DFT results

Formula, Symmetry, System, Method, Remark, Result
Sc3AgIn2, P-3m1, "(10-10) surface, 4.3 Å film", r2SCAN+rVV10, -, density of states N(E) averaged over approximately E_F ± 0.2 eV 1.072 states/eV per atom
Ca5ZnIn4 intermetallic, P4/mmm, "(110)-oriented surface, 5.3 Å thick layer", HSE, "doubtful: the cells may differ in a second way, such as a distortion that only some of them made, so their differences needn't come from the stated change", electron work function 3.0 eV
lanthanum titanium selenide (La2Ti13Se12), C2/m, dopants far apart, r²SCAN, -, shortest La···La pair distance d_min 5.422 Å
Cs4RhO4, I4/m, "(100) surface, 4.3 Å film", WC, not the ground state; doubtful: it includes the strain energy of another functional's geometry, surface energy 0.4 J m⁻²
scandium gallium aluminum nitride (ScGaAl4N6), P3m1, "neutral Al vacancy defect (site 4 of 4), vs. pure elements, 36 atoms/cell", r²SCAN, -, E_form 9.0 eV
In5GaP3As3, Pm, "neutral Ga-on-P antisite (site 2 of 3), 24-atom cell", vdW-DF-cx, -, calculated E_LUMO − E_HOMO 0.000 eV
V2Mo2Al3, R-3m, "(0001) surface, 6.1 Å film", PBEsol+SOC, -, electron work function 4.4 eV
ZrPt6Ag intermetallic, P4/mmm, -, HSE, -, density of states N(E) averaged over approximately E_F ± 0.4 eV 0.628 states/eV per atom; polycrystalline shear modulus in the Voigt-Reuss-Hill approximation 74.96 GPa; aggregate Young's modulus Y (VRH) 202.4 GPa; elastic stiffness constant C11 299.9 GPa; elastic stiffness constant C12 191.0 GPa; elastic stiffness constant C13 188.2 GPa
lanthanum iron aluminum carbide (La2FeAlC), P4/mmm, -, HSE, -, net magnetic moment μ 0.5 μB/atom
Y8SiAs4S3, R-3m, -, GGA-PBEsol, -, density of states N(E) averaged over approximately E_F ± 0.4 eV 0.242 states/eV per atom
SrNi2Si, Pmmn, -, MGGAC, -, density of states N(E) averaged over approximately E_F ± 0.4 eV 0.448 states/eV per atom
Ba6PtAs2, P-1, -, GGA-PBEsol, -, density of states N(E) averaged over approximately E_F ± 0.4 eV 0.765 states/eV per atom
In4GaP2As3, P1, "N atom occupying a P lattice site (next to 1 Ga and 3 In), 1 out of 6", PBEsol+D3(BJ), doubtful: it includes the strain energy of another functional's geometry, substitution energy E_sub 0.4 eV
HgZn4S3Se2, Imm2, "(100)-oriented surface, 7.9 Å thick layer", HSE, -, mean nearest-neighbour distance 2.355 Å; slab thickness between the outermost nuclei 6.345 Å; minimum nearest-neighbour distance 2.288 Å
L12 Pt3In, Pm-3m, "Au substituting for Pt, 1 in 24", MACE-MPA-0 (machine-learned potential), -, substitution energy E_sub 0.3 eV
cadmium nickel fluoride (CdNiF4), Cmmm, "(100)-oriented surface, 10.4 Å thick layer", N12-SX, -, maximum spin magnetic moment on a single atom 1.798 μB
Fe5Rh intermetallic, -, "(100)-oriented film, about 13 Å thick, with osmium in place of the outermost iron", GGA-PBEsol, -, net magnetic moment μ 1.6 μB/atom
scandium selenide (Sc2Se3), P21/m, "(010)-oriented surface, 5.7 Å thick layer", HSE03, -, E_vac − E_VBM 5.8 eV
WMo2Si6, Fmmm, "(001) surface, 20.3 Å film", r2SCAN+SOC, -, calculated electronic band gap 0.0 eV
Sb2GeO5, Cmc21, -, MACE-MPA-0+D3(BJ) (machine-learned potential), -, B_0 59 GPa
Gd2Au2Sn, P4/mbm, "(100) surface, 3.9 Å film", PBEsol+SOC, -, calculated electronic band gap 0.0 eV
HfV8Mo3, P3m1, "neutral Mo vacancy (next to 4 Mo and 12 V), 36-atom cell", r2SCAN+SOC, -, density of states N(E) averaged over approximately E_F ± 0.4 eV 1.019 states/eV per atom
Ge7S3Se2Te2, P1, "As substituting for Te (site 2 of 2), 1 in 4", HSE, doubtful: it relaxed to a cell whose proportions differ from the given one's by over 8%, substitution energy E_sub 0.5 eV
niobium telluride (Nb5Te4), I4/m, "Pb atom occupying a Nb lattice site (12-fold site), 1 out of 15", r2SCAN-L, doubtful: it includes the strain energy of another functional's geometry, substitution energy E_sub 2.2 eV
Ba2H3Br, P-3m1, "O atom occupying a H lattice site (12-fold site), with 3.7% oxygen", DD-RSH-CAM, -, calculated widest gap in the density of states around E_F 3.111 eV; net magnetic moment of the simulation cell (spin only) 1 μB; maximum spin magnetic moment on a single atom 0.091 μB
LiF2H, P63/mmc, "neutral H vacancy defect, 32 atoms per supercell", mTASK, -, net magnetic moment of the simulation cell (spin only) 1 μB; maximum spin magnetic moment on a single atom 0.470 μB
copper chromium selenide (CuCr2Se4), Fd-3m, -, LDA, -, ΔH_f -0.4 eV atom⁻¹
HfCu2 intermetallic, P6/mmm, "(11-20)-oriented surface, 8.4 Å thick layer", GGA-PBEsol, -, electron work function 4.3 eV
scandium bismuth antimonide (Sc4BiSb2), I-42d, "Cd atom occupying a Sb lattice site, 1 out of 8", HSE, -, density of states N(E) averaged over approximately E_F ± 0.4 eV 0.803 states/eV per atom
In5Al3P3As5, Pm, "neutral P vacancy (next to 1 Al and 3 In), 32-atom cell", r²SCAN, -, average outward movement of the atoms coordinating the defect site -0.151 Å; maximum change in position of a host atom 0.597 Å
Hg3ZnSeTe3, Pmm2, -, GGA-PBEsol, -, volume per atom 31 A^3/atom
scandium niobium oxide (ScNbO4), C2/m, "(100)-oriented surface, 12.3 Å thick layer", HSE12s, doubtful: it includes the strain energy of another functional's geometry, surface energy 1.1 J m⁻²